First-principles data

Crystal	Symmetry	Theory	ε$_s$	experimental value
monoclinic HgCN$_2$	P2$_1$/c	r2SCAN and r2SCAN+rVV10	11.2	-
triclinic CaBiO(PO$_4$)	P-1	DFT (r2SCAN)	11.8	-
orthorhombic AgCuZrS$_3$	Cmcm	DFT (r2SCAN)	102.0	-
monoclinic C$_4$H$_{12}$Cl$_2$FeO$_4$	P2$_1$/c	r2SCAN+rVV10 and HSE06	4.0	-
InAlAs2	R3m	r2SCAN and r2SCAN+rVV10	12.2	-
cubic Tm$_2$MgSe$_4$	Fd-3m	r2SCAN and r2SCAN+rVV10	12.1	-
AgCuF6	P312	r2SCAN and HSE06	7.9	-
tetragonal GaCrMoO$_6$	P4$_2$nm	r2SCAN+U and HSE06	26.6	-
orthorhombic Y$_3$RuO$_7$	C222$_1$	r2SCAN and HSE06	26.2	-
monoclinic K$_2$WCl$_6$	C2/m	r2SCAN+U+rVV10 and HSE06	6.5	-
orthorhombic CH$_4$N$_3$Rb	Pnma	r2SCAN and r2SCAN+rVV10	6.8	-
BaCa2MgSi2O8	P-3	DFT (r2SCAN)	12.6	-
hexagonal Y$_3$WO$_6$(BO$_3$)	P6$_3$	DFT (r2SCAN)	15.2	-
monoclinic Ca$_2$RhNbO$_6$	P2$_1$/c	DFT (r2SCAN)	22.5	-
monoclinic LaCrSbO$_6$	Cc	r2SCAN+U and HSE06	17.9	-
orthorhombic Sr$_2$MgSb$_2$	Cmc2$_1$	r2SCAN and r2SCAN+rVV10	14.2	-
orthorhombic-I ZrO$_2$	Pbca	DFT (r2SCAN)	24.4	ZrO2 (phase not stated): static permittivity = 25 (approximate value)
rhombohedral NaSmS$_2$	R-3m	DFT (r2SCAN)	13.7	-
ZnAlSbTe	R3m	r2SCAN and r2SCAN+rVV10	11.1	-
monoclinic Ca$_2$Sb$_2$O$_2$Se$_3$	C2/m	DFT (r2SCAN)	169.0	-
fluorite-type RaF$_2$	-	DFT (r2SCAN)	7.8	-
Cu3VTe2S2	Cmm2	DFT (r2SCAN)	9.2	-
tetragonal BeCdSi$_2$P$_4$	I-4	DFT (r2SCAN)	11.2	-
tetragonal MgInAlSe$_4$	I-4	r2SCAN and r2SCAN+rVV10	8.2	-